## am-InGaZnO4, O atom (bonded to 2 In and 1 Ga; 3.13 Å from the defect) at an O vacancy holding one H (charge -1; as H on metal; the missing O was bonded to 2 In and 1 Zn; nearest metals In at 1.9 Å, Zn at 2.2 Å, In at 2.2 Å, Ga at 3.3 Å and Ga at 3.6 Å)
r2SCAN results
remark: not checked against measurements; a learned potential made the glass; it may ionize in a larger cell; metals trap two of the electrons, and in HSE06 such forms are almost never as stable as charge +1; includes a lasting rearrangement of the glass; without the cell's charged background, about 0.2 eV higher per unit of positive charge; with the core hole its sign may differ
O 1s XPS binding energy shift (initial-state approximation) referenced to the mean of all O sites in the defect-free film: -0.13 eV
O 1s binding energy shift without final-state effects, relative to the same atom in the absence of the defect: -0.20 eV